Computed values

With PBEsol, we obtain for Na₃AgO (space group Pm-3m) (-2.4% biaxial strain in the (001) plane) a cell volume per atom of 18.8 Å^3/atom.

With PBE, we obtain for Cu2NiSn (space group F-43m) a unit-cell edge length a of 6.073 Å, a crystallographic density Dx of 9.032 g cm⁻³ and an average nearest-neighbor distance ⟨dNN⟩ of 2.630 Å.